Computed values

At the HSE06 level, S substituting for Se (S_Se) in Se2Y3 in P-3m1 (1 out of 14) shows a density of electronic states g(E) within roughly 0.4 eV on either side of the Fermi level of 0.580 states/eV per atom.

According to TM, a neutral He interstitial defect (He_i) in Rh7Ru5 in P2/m (24 atoms/cell) has a density of electronic states g(E) within roughly 0.4 eV on either side of the Fermi level of 1.037 states/eV per atom.

According to r2SCAN, the neutral La vacancy (V_La) in GeLaNNi in P4/nmm (32 atoms/cell) has a density of electronic states g(E) within roughly 0.4 eV on either side of the Fermi level of 0.413 states/eV per atom.

At the r2SCAN+D3(BJ)-ATM level, the neutral Ta vacancy (V_Ta) in Mo2TaW5 in Pbam (32 atoms/cell) shows a density of electronic states g(E) within roughly 0.4 eV on either side of the Fermi level of 0.539 states/eV per atom.

According to HSE06, Ti2Rh9Zn in P4/mmm has a density of electronic states g(E) within roughly 0.4 eV on either side of the Fermi level of 0.591 states/eV per atom.

At the rVV10 level, ordered In2S0.5Se0.5Te2 in Cm shows a density of electronic states g(E) within roughly 0.4 eV on either side of the Fermi level of 0.297 states/eV per atom.

According to optB88-vdW, Li substituting for Pd (Li_Pd) in PdZn7 in Fm-3m (1 out of 4) has a density of electronic states g(E) within roughly 0.4 eV on either side of the Fermi level of 0.290 states/eV per atom.

At the PBEsol level, AsCoMg in Pnma shows a density of electronic states g(E) within roughly 0.4 eV on either side of the Fermi level of 0.601 states/eV per atom.

At the HSE06 level, AgZn2Zr3 in P4/mmm shows a density of electronic states g(E) within roughly 0.4 eV on either side of the Fermi level of 0.524 states/eV per atom.

At the HSE06 level, NiSb2Ti3Zr3 in P31m shows a density of electronic states g(E) within roughly 0.4 eV on either side of the Fermi level of 0.631 states/eV per atom.

At the r2SCAN+rVV10 level, CV3 in Pnma shows a density of electronic states g(E) within roughly 0.4 eV on either side of the Fermi level of 0.750 states/eV per atom.

At the BEEF-vdW level, Bi substituting for Ti (Bi_Ti) (site 2 of 2) in N7Ti3Zr4 in P-1 (1 out of 6) shows a density of electronic states g(E) within roughly 0.4 eV on either side of the Fermi level of 0.382 states/eV per atom.

At the TM level, AuLa2Si2Zn in P-6m2 shows a density of electronic states g(E) within roughly 0.4 eV on either side of the Fermi level of 0.672 states/eV per atom.

According to HSE06, Zn substituting for Co (Zn_Co) in Co4NbSc in F-43m (1 out of 16) has a density of electronic states g(E) within roughly 0.4 eV on either side of the Fermi level of 0.729 states/eV per atom.

According to AM05, BiMnO6Sr2 in C2/m has a density of electronic states g(E) within roughly 0.4 eV on either side of the Fermi level of 0.211 states/eV per atom, a degree of spin polarisation around E_F of 20.29 % and a max. atomic spin moment m_s of 2.780 μ_B.

According to r2SCAN, the neutral Mg vacancy (V_Mg) in AlAu5Mg in P4/mmm (28 atoms/cell) has a density of electronic states g(E) within roughly 0.4 eV on either side of the Fermi level of 0.298 states/eV per atom.

At the PBEsol level, Pt substituting for Ni (Pt_Ni) in In2NiTe4 in I-4 (1 out of 5) shows a density of electronic states g(E) within roughly 0.4 eV on either side of the Fermi level of 0.648 states/eV per atom.

According to r2SCAN-L, P substituting for Ru (P_Ru) in O2Ru in Pa-3 (1 out of 8) has a density of electronic states g(E) within roughly 0.4 eV on either side of the Fermi level of 0.616 states/eV per atom.

According to r2SCAN+SOC, ScZrPd4Ga2 in P-6m2 has a density of electronic states g(E) within roughly 0.4 eV on either side of the Fermi level of 0.537 states/eV per atom.

According to r2SCAN, a neutral Hf-on-Ga antisite (site 3 of 3) in HfGa2 in Cmmm (36-atom cell) has a density of electronic states g(E) within roughly 0.4 eV on either side of the Fermi level of 0.370 states/eV per atom.

According to SOGGA11, Ir substituting for Ti (Ir_Ti) (next to 9 Pd and 5 Ti) in Pd5Ti3 in P4/mmm (1 out of 12) has a density of electronic states g(E) within roughly 0.4 eV on either side of the Fermi level of 0.706 states/eV per atom.

At the r2SCAN+SOC level, Ca substituting for Mg (4-fold site) in Mg5ZnGa2 in P63/mmc (1 in 30) shows a density of electronic states g(E) within roughly 0.4 eV on either side of the Fermi level of 0.256 states/eV per atom.

According to HSE06, Mg2Ni3Sc3 in P63/mcm has a density of electronic states g(E) within roughly 0.4 eV on either side of the Fermi level of 0.610 states/eV per atom.

According to LDA, W substituting for Nb (W_Nb) in NbO in Pm-3m (16.7% W-doped) has a density of electronic states g(E) within roughly 0.4 eV on either side of the Fermi level of 0.466 states/eV per atom.

According to HSE06, Zr substituting for In (Zr_In) in rock-salt AsIn in Fm-3m (1 out of 16) has a density of electronic states g(E) within roughly 0.4 eV on either side of the Fermi level of 0.409 states/eV per atom.

At the HSE06 level, Cd substituting for Zn (Cd_Zn) in FeO3Zn in R-3 (1 out of 8) (remark: doubtful: the cell isn't fully relaxed) shows a density of electronic states g(E) within roughly 0.4 eV on either side of the Fermi level of 0.000 states/eV per atom, a total spin magnetic moment of the cell of 32 μ_B and a max. atomic spin moment m_s of 4.131 μ_B.

At the optB88-vdW level, Sc substituting for Ta (Sc_Ta) in D022 Al3Ta (1 out of 9) shows a density of electronic states g(E) within roughly 0.4 eV on either side of the Fermi level of 0.224 states/eV per atom.

At the LDA level, Ag substituting for Cu (Ag_Cu) in Cu2PuSi2 in I4/mmm (1 out of 10) (remark: not the ground state) shows a density of electronic states g(E) within roughly 0.4 eV on either side of the Fermi level of 1.470 states/eV per atom, a degree of spin polarisation around E_F of 81.11 %, a total spin magnetic moment of the cell of 25.4 μ_B and a max. atomic spin moment m_s of 4.731 μ_B.

At the PBEsol level, In substituting for Ag (In_Ag) in Ag2ScSr in P4/mmm (1 out of 16) shows a density of electronic states g(E) within roughly 0.4 eV on either side of the Fermi level of 0.768 states/eV per atom.

According to BEEF-vdW, a neutral Si-on-Mn antisite (Si_Mn) (next to 11 Mn and 1 Si) in Mn8Si in I4/mmm (27 atoms/cell) (remark: doubtful: the cells may be in different spin or electronic states, so their differences needn't come from the stated change) has a density of electronic states g(E) within roughly 0.4 eV on either side of the Fermi level of 1.130 states/eV per atom, a total spin magnetic moment of the cell of 3.259 μ_B and a max. atomic spin moment m_s of 1.613 μ_B.

At the PBEsol level, a neutral Mo vacancy in MoCr4Ir in F-43m (24-atom cell) shows a density of electronic states g(E) within roughly 0.4 eV on either side of the Fermi level of 1.036 states/eV per atom.

At the PBEsol level, GeIn5S4 in I4/m shows a density of electronic states g(E) within roughly 0.4 eV on either side of the Fermi level of 0.257 states/eV per atom.